Simulation summary

According to r²SCAN, γ-ZrNiH₃ has a density of 6.45 g/cm^3, a signed distance to the hull of all other phases (positive above) of -99 meV/atom, an atomization energy per atom of 3.95 eV/atom and a N(E_F) of 0.25 per eV per atom.
At the r²SCAN level, fluorite-type TmH₂ (remark: 4f moments left out) shows a net magnetization of 0.00 μB per atom.
At the r²SCAN+rVV10 level, ordered AlTe₀.₅Se₀.₅ (space group No. 160) shows a volume per atom of 28.1 Å3/atom.
At the r²SCAN level, the (110) surface of KCdP3 (space group P212121) (remark: perhaps lowered by a distortion) shows an E_surf of 0.36 J m-2.
At the r²SCAN level, SrAl2C2 (space group P-3m1) shows a bulk elastic modulus of 122 GPa.
At the r²SCAN level, the (01-15) surface of Sn4Sb (space group R-3m) shows an E_surf of 0.34 J m-2.
At the r²SCAN+D4 level, Dy2Al2TeSe5 (space group Amm2) shows a static k value of 24.3.
At the r²SCAN+rVV10 with independent particles and HSE06's gap, at long wavelengths level, TeSeO₄ (space group No. 9) (gap: HSE06, wavelength: 589, thickness: 500) shows a n(0) (IPA) of 2.09 and an independent-particle birefringence Δn in the long-wavelength limit of 0.247.